At the PBEsol level, Ni2PtIrW2 in #99 (keeping the W2CoPtNi2 lattice) shows a Hill-averaged shear modulus G_H of 143.8 GPa, an isotropic Young's modulus in the Voigt–Reuss–Hill (VRH) scheme of 381.8 GPa, a single-crystal elastic constant C11 of 615.6 GPa, a single-crystal elastic constant C12 of 204.0 GPa, a single-crystal elastic constant C13 of 301.3 GPa and a single-crystal elastic constant C33 of 473.4 GPa.